{"formula": "the reaction Co(Cp)* + H* → Co* + CpH* on Si-terminated CoSi2(111)", "xc": "rev-vdW-DF2", "remark": "the saddle is only one stage's, and another may be higher; DFT didn't follow the whole path", "dTS(Co-C), breaking bond [Å]": 2.74, "TS C···H distance (bond formation) [Å]": 1.10, "absolute value of the transition-state imaginary frequency, frozen slab [cm^-1]": 57, "q_Bader(ads) at the TS [e]": -0.81, "change in forward activation energy on including zero-point energy [eV]": 0.04}